Compound & Case & Method & Remark & Result \\
\hline
amorphous InGaZnO4 (cooled at 270 K/ps) & Zn atom (neighbours O at 1.85, 1.85 and 2.13 Å; nearest metal In at 3.23 Å; 1.99 Å from the defect) at an O vacancy (charge +2; the missing O was bonded to 2 In and 1 Zn; nearest metals Zn at 2.0 Å, In at 2.0 Å, In at 2.6 Å, Ga at 3.1 Å and Ga at 3.2 Å) & DFT-r2SCAN & such values missed their lab check; a learned potential made the glass; the sign means little, as η is near 1 & C_Q(⁶⁷Zn) -49.4 MHz; quadrupolar asymmetry 0.94 \\
a-In-Zn-O (cation ratio In:Zn = 1:3) & Zn atom (bonded to 4 O; to 5 O without the defect; 3.64 Å from the defect) at interstitial H (charge -1; as a hydroxyl; nearest metals Zn at 2.3 Å, Zn at 2.4 Å, In at 2.7 Å, Zn at 2.7 Å and Zn at 2.8 Å) & HSE06 on r2SCAN geometries & such values missed their lab check; a learned potential made the glass; it may ionize in a larger cell; metals trap two of the electrons, and in HSE06 such forms are almost never as stable as charge +1 & C_Q(⁶⁷Zn) -21.9 MHz \\
amorphous In-Ga-Zn-O (In:Ga:Zn = 1:3:6) & Zn atom (neighbours O at 1.94, 2.00 and 2.03 Å; H at 1.67 Å; nearest metal Zn at 2.75 Å; 1.67 Å from the defect) at an O vacancy holding one H (charge +1; as H on metal; the missing O was bonded to 1 Ga and 3 Zn; nearest metals Zn at 1.8 Å, Zn at 1.9 Å, Zn at 2.3 Å, Ga at 2.8 Å and Zn at 3.3 Å) & LAK on r2SCAN geometries & such values missed their lab check; a learned potential made the glass & C_Q(⁶⁷Zn) 18.6 MHz; quadrupolar asymmetry 0.62 \\
amorphous In-Ga-Zn oxide (In:Ga:Zn = 2:1:2) & Zn atom (bonded to 5 O; 3.14 Å from the defect) at interstitial H (charge -1; as a hydroxyl; nearest metals Zn at 2.5 Å, In at 2.7 Å, Ga at 2.7 Å, Ga at 2.9 Å and Ga at 3.0 Å) & HSE06 on r2SCAN geometries & such values missed their lab check; a learned potential made the glass; it may ionize in a larger cell; metals trap two of the electrons, and in HSE06 such forms are almost never as stable as charge +1; includes a lasting rearrangement of the glass & C_Q(⁶⁷Zn) -15.9 MHz \\
amorphous In-Ga-Zn oxide (In:Ga:Zn = 1:1:2) & Zn atom (bonded to 4 O at 1.91 to 2.10 Å), defect-free, quenched sample 1 & HSE06 on r2SCAN geometries & such values missed their lab check; a learned potential made the glass & C_Q(⁶⁷Zn) 24.2 MHz \\